[r2SCAN meta-GGA] orthorhombic NiSi [Pnma], aluminum–nitrogen pair, where aluminum replaces silicon and nitrogen is displaced from the center of a vacant nickel site,, MnP type structure, 96-site supercell, 4.27 Å apart, on lattice sites 4.09 Å apart, sharing no host neighbours, N beside 3 Si and 1 Ni (remark: not checked against measurements; may include binding to the vacancy beside N; the interaction reaches far, so further shells and periodic images may matter): binding energy (positive for attraction) = 0.085 eV
[HSE06 hybrid DFT] monoclinic HfO2, Al at the Hf position next to an O monovacancy, on the O site with 4 Hf neighbours at a mean 2.20 Å, net spin 1 μB at charge 0 and 0 μB at charge -1, in a metastable form at charge 0 (remark: such values missed their lab check): E_rel (q = 0, from the q = -1 geometry) = 1.01 eV, Huang–Rhys factor S for relaxation in charge state 0 from the geometry of charge state -1 = 30, 1D effective phonon energy ħΩ, charge 0, 0/-1 CCD = 28 meV, E_rel (q = -1, from the q = 0 geometry) = 0.99 eV, Huang–Rhys factor S for relaxation in charge state -1 from the geometry of charge state 0 = 29, 1D effective phonon energy ħΩ, charge -1, 0/-1 CCD = 28 meV
[RPBE on rescaled r2SCAN geometries] cubic OsSi [Pm-3m], freestanding 2.91 nm thick membrane with (110) surface orientation, made, 14 atomic layers (remark: not checked against measurements): per-atom excess energy E_exc vs. bulk (0 K) = 0.089 eV per atom, excess energy normalized by the nominal surface area at 0 K = 1.60 J m-2
[HSE06 on r2SCAN geometries] amorphous indium-zinc oxide (1:2 In:Zn), O atom (bonded to 3 Zn at 1.91 to 2.00 Å), defect-free, quenched sample 4 (remark: such values missed their lab check; a learned potential made the glass): NQCC C_Q for ¹⁷O = 2.05 MHz